First-principles data

1. La-Ag-In-Ga compound La2Ag4InGa3 [#115], neutral Ga vacancy (V_Ga) (4-fold site), supercell of 30 atoms: r2SCAN D(E) averaged from about 0.4 eV below to about 0.4 eV above E_F 0.598 states/eV per atom
2. SrCa3FePtO8 [#38]: CHGNet 0.3.0 (machine-learned potential) (remark: doubtful: the cell and its end members may not have kept one structure) mixing enthalpy with respect to Cmmm Sr4FePtO8 and Cmmm Ca4FePtO8 5.127 meV atom⁻¹
3. Ba-Au-Zn-In compound BaAu2ZnIn [#119], (100) surface plane, 6.7-Å-thick slab: vdW-DF-cx workfunction 3.03 eV
4. calcium manganese selenide Ca5MnSe6 [#12]: r²SCAN+rVV10 calculated largest energy gap near the Fermi level 2.073 eV, calculated HOMO-LUMO gap 2.073 eV
5. Sn2Si7C3 [Cm]: HSE06 (remark: doubtful: it includes the strain energy of another functional's geometry) heat of formation 0.45 eV per atom
6. UFe2Si2 [I4/mmm]: PBEsol calculated band gap E_g 0.00 eV; vs experiment: band gap 0 eV (ThCr2Si2 type, a metal, no gap)
7. SiGeN4 [P21/c]: optB88-vdW (remark: doubtful: it includes the strain energy of another functional's geometry) mixing enthalpy with respect to Pa-3 SiN2 and Pa-3 GeN2 21.08 meV atom⁻¹
8. zirconium molybdenum nitride ZrMoN [#129]: MVS calculated band gap E_g 0.00 eV
9. potassium silver vanadium chloride K2AgVCl6 [#164]: SevenNet-0 (machine-learned potential) heat of formation -1.46 eV per atom
10. titanium molybdenum carbide TiMoC [#160], (11-20) surface plane, 7.5-Å-thick slab: HISS (remark: doubtful: the cells may differ in a second way, such as a distortion that only some of them made, so their differences needn't come from the stated change) D(E) averaged from about 0.2 eV below to about 0.2 eV above E_F 0.396 states/eV per atom
11. Ti2FeIr2PdAl2 [#115], Ru substitutional on Ir (Ru_Ir) (8-fold site), 1 out of 8: PBEsol energy of substitution 0.32 eV
12. indium gallium antimonide In2Ga5Sb7 [#160], neutral Ga vacancy (V_Ga) (site 4 of 5), supercell of 42 atoms: HISS calculated HOMO-LUMO gap 0.000 eV
13. calcium platinum arsenide CaPtAs [#26], (110) surface plane, 3.9-Å-thick slab: r2SCAN conduction band minimum below the vacuum level 2.19 eV
14. BaMgAsF (100) surface [#129], 13.1-Å-thick slab: N12-SX IP 3.89 eV
15. HfPd5Zn [P4/mmm], neutral Pd vacancy (12-fold site), 28-atom cell, from the pure elements: r2SCAN E_form 1.73 eV
16. gold germanide Au3Ge2 [#2], (100) surface plane, 4.9-Å-thick slab: PBEsol workfunction 4.94 eV